DFT (PBE) predicts that Hf3NbC4 [Pm-3m] has a theoretical density of 11.50 g/cm^3, a nearest-neighbor distance averaged over all atoms of 2.303 angstrom, an a-axis lattice constant of 4.605 angstrom and a mean Hf-site bond distance (CN = 6) of 2.303 angstrom.

DFT (PBEsol) gives the Co-Ti compound CoTi [Pm-3m] a theoretical density of 7.006 g/cm^3, a nearest-neighbor distance averaged over all atoms of 2.543 angstrom, an a-axis lattice constant of 2.936 angstrom and a mean Ti-site bond distance (CN = 8) of 2.543 angstrom. Measurements on it find a = 2.986 Å (CsCl type).

DFT (PBE) gives HfSi (hafnium silicide) [Cmcm] a theoretical density of 8.537 g/cm^3, a nearest-neighbor distance averaged over all atoms of 2.723 angstrom, an a-axis lattice constant of 3.738 angstrom, a unit cell dimension b of 6.460 angstrom, a unit-cell parameter c of 6.656 angstrom and a mean Hf-site bond distance (CN = 10) of 3.046 angstrom. In experiments on HfSi (FeB type, Pnma), the density is 10.27 g/cm³.

DFT-LDA gives the La-Y compound LaY [P63/mmc] (4 GPa) a theoretical density of 6.587 g/cm^3, a nearest-neighbor distance averaged over all atoms of 3.429 angstrom and a shortest interatomic distance involving Y of 3.429 angstrom.